Calculations on WTa₃S₈ [P-6m2] with r2SCAN+rVV10 yield a density of states within about 0.4 eV of the Fermi level of 0.468 states/eV per atom. Calculations on FeIr₂Zn [R-3m] (spins parallel) with HSE12s yield a density of states within about 0.4 eV of the Fermi level of 0.361 states/eV per atom, a spin polarisation near the Fermi level of -37.17 % and a largest spin moment on one atom of 3.634 μB.